DFT results

Task: estimate the DFT-r2SCAN result for H interstitial defect in a low-density amorphous InGaZnO4 network (5.24 g cm⁻³) (q = +1, hydroxyl site: O coordinated by In (2.22 Å), In (2.25 Å), In (2.30 Å), next O 2.28 Å away from H) (remark: a learned potential made the glass; this method's wavenumbers just missed their lab check).
Answer: O-H stretching mode frequency (harmonic) 3711 cm^-1, d(O–H) 0.969 angstrom and net atomic charge of H from Bader analysis 0.59 e

Q: What does transition-state theory on optB88-vdW//r2SCAN+rVV10 give for the reaction WCl5 → WCl4* + Cl* on bare Cu(111) (0.88 nm² cell, gas at 10 Pa) (remark: r2SCAN+rVV10 missed its lab check on sticking probabilities)?
A: The Arrhenius parameter E_a for the rate constant from the adsorbed state at 250 °C is 0.24 eV, the log10 k_fwd (k_fwd in s⁻¹, adsorbed reactant) at 250 °C is 10.4, the log10(k_rev/s⁻¹) at 250 °C is 8.1 and the log10(forward TOF / s⁻¹) at 250 °C, without the back reaction is 4.1.

Task: estimate the r2SCAN+rVV10 result for a freestanding (001)-oriented tetragonal ZrO2 (P42/nmc) thin film with a thickness of 6 cation layers (NH3 adsorbed on both surfaces at 1 per 26 Å² each, indexed to lattice parameters 3.6, 3.6 and 5.2 Å) (remark: not checked against measurements; the film left that phase as it relaxed, and what it became depends on the search).
Answer: surface excess energy per unit area relative to the parent crystal and gaseous NH3 at 0 K, averaged over both sides 0.904 J/m2, energy above the monoclinic bulk (space group P21/c), with NH3 referenced to the free molecule at 0 K 303.9 meV per cation and energy of adsorption on the initially bare film, per NH3 (negative when energetically favoured) -1.202 eV

Task: estimate the optB88-vdW//r2SCAN+rVV10 result for the reaction HfCp(NMe2)3 → Hf(C5H5)(NMe2)2* + NMe2* (HfCp(NMe2)3 = (cyclopentadienyl)tris(dimethylamido)hafnium) at a full inhibitor layer of trimethoxy(phenyl)silane (bound by SiPh(OMe)3 → SiC9H13O3* + ½ H2; 1.3 per nm²) on bare tungsten(110) (supercell area of 1.48 nm²) (remark: not checked against measurements; from a constrained structure, not a true saddle).
Answer: TS energy relative to separated reactants 2.32 eV, E_TS − E_IS, with the adsorbed state as initial state (IS) 3.73 eV and inhibitor-induced shift in transition-state energy (inhibited minus uninhibited surface, each at its best site) 4.55 eV

Q: What does harmonic transition-state theory on optB88-vdW//rev-vdW-DF2 give for the surface reaction NH3_ads → NH2_ads + H_ads on Rh(111) with 7.9 × 10¹⁴ cm⁻² of preadsorbed NH (A = 1.01 nm²) (remark: the same calculation in rev-vdW-DF2 missed its lab check on clean surfaces' barriers; the layer rearranges into a higher form than its reference, and a lower one may exist)?
A: The log10(k_1/s⁻¹), forward step, T = 200 °C is -1.1, the log10(k_1/s⁻¹), forward step, T = 300 °C is 1.0, the log10(k_1/s⁻¹), forward step, T = 400 °C is 2.5, the log10(k_rev/s⁻¹) at 300 °C, per site at unit coverages is 10.9 and the decadic logarithm of the reactive sticking coefficient at 300 °C in the absence of blocking by the layer is -10.3.

Q: What does DFT-HSE06 give for cation-deficient wurtzite Zn0.67Mg0.33O with 6.25% of cation sites vacant to compensate Y on 12.5% of cation sites (fully relaxed, single Zn23Mg16Y6O48 SQS, single domain) (remark: the same calculation in r2SCAN+rVV10 missed its lab check)?
A: The piezoelectric strain coefficient d33,f of a laterally clamped film, along c is 12.07 pm/V.

Q: What does CCSD(T)//PBE0-D3(BJ) give for the gas-phase reaction Zr(CF3)(OMe)3 → Zr(CF3)(OMe)2 + OMe (remark: not checked against measurements; a species has a lower, rearranged form)?
A: The bond dissociation enthalpy, ΔH_298 is 484.0 kJ/mol.

Task: estimate the a collision-limit estimate on ωB97M(2)//PBE0-D3(BJ) result for the gas-phase reaction Mo(CO)5(PH3) → Mo(CO)4(PH3) + CO (remark: not checked against measurements).
Answer: upper bound on log10(k∞/s⁻¹) at 200 °C -1.3, upper bound on log10(k∞/s⁻¹) at 300 °C 1.9 and upper bound on log10(k∞/s⁻¹) at 400 °C 4.2

Task: estimate the transition-state theory on HSE06-D3(BJ)//r2SCAN+rVV10 result for the reaction O-H* + HfCl4 → O-HfCl3* + HCl on β-Si3N4(0001) with surface group densities of 6.0 nm⁻² (OH) and 6.0 nm⁻² (NH) (10 Pa gas pressure, 1.50 nm² cell) (remark: r2SCAN+rVV10 missed its lab check on sticking probabilities; a lower path may exist; includes a surface proton's move; the slab has a lower form).
Answer: log10 of net reaction events per site per second at 150 °C, disregarding competing reactions -7.1, log10 of net reaction events per site per second at 250 °C, disregarding competing reactions -3.4, log10 of net reaction events per site per second at 350 °C, disregarding competing reactions -1.7 and log10 of net reaction events per site per second at 450 °C, disregarding competing reactions -1.5

Q: What does optB88-vdW//rev-vdW-DF2 give for gamma-Rh2Zn11 (remark: not checked against measurements)?
A: The formation enthalpy at 298 K including harmonic vibrational contributions is -0.235 eV per atom.

Q: What does r2SCAN+rVV10//rev-vdW-DF2 give for the elementary step CH2CH(ad) → CH2(ad) + CH(ad) on TiSi(210) terminated by Si atoms (axis order b < c < a) (remark: the same calculation in rev-vdW-DF2 missed its lab check)?
A: The transition-state energy relative to the adsorbed reactant is 1.58 eV.

Q: What does DFT-r2SCAN give for a Ga atom (bonded to 5 O; 3.15 Å from the defect) at interstitial H (charge +1; as a hydroxyl; nearest metals Zn at 2.4 Å, Ga at 2.6 Å, Ga at 2.6 Å, Zn at 2.8 Å and Zn at 2.8 Å) in amorphous Ga-Zn-O with Ga:Zn = 5:1 (remark: such values missed their lab check; a learned potential made the glass)?
A: The C_Q (e²qQ/h) of ⁷¹Ga is -16.0 MHz and the asymmetry parameter of the nuclear quadrupole interaction is 0.49.

Task: estimate the ωB97M-V/SMD//B3LYP-D4 with no outer waters result for the conversion of aqueous [Cd(HO2)(H2O)5]⁺ and HO2⁻ into dissolved [Cd(HO2)2(H2O)4] plus H2O (ligand, in any protonation state: peroxide) (remark: this method missed its lab check; the method's mean absolute error on like measurements is 8.1 log units; a structure keeps a stray imaginary mode).
Answer: log K for binding at 25 °C 6.7 and ΔG°_rxn(25 °C) -38.2 kJ/mol

Task: estimate the r2SCAN on rescaled PBEsol geometries result for an isolated 2.96 nm thick (100) slab of cobalt aluminide (space group Pm-3m, No. 221) (21 atomic layers, Al-terminated on both sides, T = 300 K, transport along [010]) (remark: not checked against measurements; a lower magnetic state may have been missed).
Answer: G_ball/W (ΔE_F = -0.2 eV) 17.6 G₀/nm, G_ball/W (ΔE_F = -0.1 eV) 17.6 G₀/nm, G_ball/W (ΔE_F = +0.1 eV) 19.1 G₀/nm and G_ball/W (ΔE_F = +0.2 eV) 24.0 G₀/nm

Task: estimate the DD-RSH-CAM result for interstitial Ru in ZnTe (space group F-43m) (remark: a lower state may be missing; spin-orbit coupling matters here, and is left out; less sure for a partly filled d or f shell; this method missed its lab check).
Answer: E(+/0) - E_VBM 1.12 eV and E_CBM - E(+/0) 1.69 eV

Task: estimate the harmonic transition-state theory on r2SCAN+rVV10//rev-vdW-DF2 result for cyclo[CH2CH2CH2CHCH]* → cyclo[CH2CH2CHCHCH]* + H* on Mo(110) (remark: the same calculation in rev-vdW-DF2 missed its lab check on barriers).
Answer: log10(k_1/s⁻¹), forward step, T = 200 °C 10.8, log10(k_1/s⁻¹), forward step, T = 300 °C 11.2, log10(k_1/s⁻¹), forward step, T = 400 °C 11.4, log10(k_rev/s⁻¹) at 300 °C, per site at unit coverages 6.9 and log10 of the reaction probability per gas-surface collision at 300 °C 0.0

Q: What does rev-vdW-DF2 give for an ordered monolayer of the thiol C8H18S (R-SH → RS* + H*, R = octyl, H* on a surface anion) on bare (101)-oriented anatase TiO2 substrate (surface density 3.45 molecules per nm², 2 in each cell) (remark: not checked against measurements; protons moved, so the layer isn't quite the equation's product)?
A: The average reaction energy per adsorbate (uncoated surface and gas as reference, negative = favourable) is -1.34 eV and the area-normalized reaction energy with respect to the uncoated substrate and the vapor (negative values favorable) is -4.6 eV/nm².

Task: estimate the optB88-vdW//rev-vdW-DF2 result for the reaction CH2OH* → CHOH* + H* on Ni(111) (remark: not checked against measurements).
Answer: Δ_rE for separately adsorbed species -0.23 eV

Task: estimate the r2SCAN+rVV10 result for the etch step (*O)SiF3 + H2(g) → *OH + SiHF3(g) (H2 breaking the last Si-O back bond; once the site has reacted with 2 HF) on hydroxylated α-cristobalite SiO2(101) (4.9 OH/nm², single silanols) (in-plane cell area of 1.63 nm²) (remark: not checked against measurements).
Answer: energy of adsorption before reaction (negative = favourable) -0.06 eV, ΔE_rxn with reactants and products at infinite separation 1.21 eV, E(adsorbed products) − E(separated reactants) 0.95 eV and desorption energy E_des of the volatile product 0.25 eV

Task: estimate the r2SCAN+rVV10 result for the reaction O-H* + GaMe3 → O-GaMe2* + CH4 (GaMe3 = trimethylgallium) on amorphous HfO2 surface with an OH density of 6.7 nm⁻² (supercell area of 1.19 nm²) (remark: not checked against measurements; one patch of a glass that a learned potential made).
Answer: ΔE_rxn (separated reactants → adsorbed products) -2.41 eV, reaction energy between isolated reactants and isolated products -2.20 eV and energy required to desorb the gaseous product 0.21 eV

Q: What does r2SCAN + Boltzmann transport give for LiRhGa2 (space group Fm-3m, No. 225) (remark: this method missed its lab check)?
A: The EMFP at 295 K (ρλ product / phonon-limited resistivity) is 4.96 nm and the current-weighted electron MFP at 295 K is 5.25 nm.

Task: estimate the scalar-relativistic LDA result for the Sn + Ir system (two neutral atoms in free space) (lowest electronic state found, head-on collision, vs. center-of-mass energy) (remark: not checked against measurements).
Answer: distance of closest approach at 300 eV 0.998 angstrom, distance of closest approach at 1000 eV 0.751 angstrom and distance of closest approach at 3000 eV 0.554 angstrom

Q: What does r2SCAN+rVV10//rev-vdW-DF2 give for the elementary step RuOF4* + Al* → RuOF3* + AlF* on Ru(0001) (remark: this method puts whole depositions too far uphill)?
A: The Δ_rE for separately adsorbed species is -2.05 eV.

Task: estimate the optB86b-vdW result for an antiparallel bilayer of H-WTe2 on H-MoTe2 in AbA CbC stacking (sites labeled bottom to top, uppercase for anions and lowercase for cations, strained to the same lattice parameter) (remark: not checked against measurements).
Answer: VBM relative to the vacuum level above -4.856 eV and energy of the conduction band bottom with the top-side vacuum level set to zero -3.863 eV

Q: What does DFT-r2SCAN give for a complex of a N interstitial defect and a P-on-Si substitution in 4H-silicon carbide (space group P63mc, No. 186) (polytype 4H, defect charge 0, Si position with 4-fold C coordination at 1.89-1.90 Å)?
A: The Bader charge of one C atom 1.9 Å from the defect center is -2.46 e, the Bader charge of one C atom 2.0 Å from the defect center is -1.61 e, the mean Bader charge per atom for 2 C atoms lying 2.2 Å from the defect center is -2.54 e, the Bader charge of one Si atom 2.3 Å from the defect center is 2.73 e, the mean Bader charge per atom for 2 Si atoms lying 2.9 Å from the defect center is 2.76 e and the mean Bader charge per atom for 3 Si atoms lying 3.1 Å from the defect center is 2.72 e.

Q: What does DFT-PBEsol give for interstitial C at the coincidence interface of Si-terminated NiSi2(111) with Ti-terminated TiN(111) (one impurity atom per 0.88 nm², near-coincidence match of 7:12 surface cells, in-plane rotation 10.9°, misfit accommodated by straining TiN -2.8% and -2.8%) (remark: not checked against measurements; an idealized interface, with no sites tried inside the TiN)?
A: The segregation energy of the most favorable segregation site, with respect to an interstitial site in bulk NiSi2 (negative for binding) is -2.25 eV.

Task: estimate the PBE0-D3(BJ) result for gaseous GaH2Et.
Answer: Ga-H internuclear separation (center-ligand) 1.560 angstrom, Ga-C internuclear separation (center-ligand) 1.962 angstrom, q(Ga) of the central atom, IAO 0.61 e and Bader charge of the central Ga atom 1.21 e

Q: What does DFT-r2SCAN give for a free-standing 4.97 nm thick (0001) film of Os (space group P63/mmc) (23 atomic layers, 300 K, current along [11-20]) (remark: not checked against measurements)?
A: The ballistic conductance per unit width G/W is 78.4 G₀/nm, the ballistic conductance per unit cross-sectional area is 1.22 ×10¹⁵ S/m², the ratio of ballistic conductance per cross-sectional area to that of the bulk is 1.04 and the conductivity ratio σ/σ_bulk assuming equal, constant relaxation times is 0.984.

Task: estimate the DFT-HSE06 result for a Ge-on-Hf substitution in ordered Hf0.5Zr0.5O2 (space group P-1, No. 2) (ordered alloy) (remark: the carriers may be the host's own; a charge may not be stable; the host's gap may be too narrow).
Answer: E(2+/0) - E_VBM 0.95 eV and E_CBM - E(2+/0) 4.50 eV

Task: estimate the a collision-limit estimate on r2SCAN-D4//PBE0-D3(BJ) result for the gas-phase reaction Bi(iBu)Cl2 → BiCl2 + iBu (remark: not checked against measurements).
Answer: upper bound on log10(k∞/s⁻¹) at 200 °C -0.7, upper bound on log10(k∞/s⁻¹) at 300 °C 2.9 and upper bound on log10(k∞/s⁻¹) at 400 °C 5.5

Task: estimate the PBEsol ΔSCF on HSE06 geometries result for a Si atom (bonded to 2 O at 1.67 Å, 1 B at 1.94 Å and 1 Ge at 2.42 Å; bonded to the added B; 0.5 Å into the amorphous SiO2 from the interface) at a Si dangling bond (backed by two Si and one Ge, a centre of the Pb family) with B in place of the Si (charge -1; spin moment 1 μB; 1.1 Å into the Si0.5Ge0.5 from the interface) in a stack of SiO2 on Si0.5Ge0.5(001) biaxially strained to the Si lattice constant (remark: atoms' shifts narrowly missed their lab check; one small model of the interface; the alloy is an ordered stand-in; the mean of any spin-split line; the frozen core made Si's shifts 12% too large in test molecules).
Answer: E_B(Si 2p, with defect) − E_B(Si 2p, same atom without defect) -0.60 eV

Task: estimate the HISS result for an O vacancy near the interface of SiO2 on both polar faces of 4H-SiC (1.7 Å into the amorphous SiO2 from interface 2, the C face, (000-1), of 4H-SiC against SiO2, at a site bonded to 2 Si, Fermi level at the VBM of 4H-SiC, against O2 molecules) (remark: one site in one model; not checked against measurements).
Answer: E^f (q = +2) 4.08 eV, E^f (q = +1) 5.12 eV, E^f (q = 0) 6.31 eV, E^f (q = -1) 8.99 eV and E^f (q = -2) 12.87 eV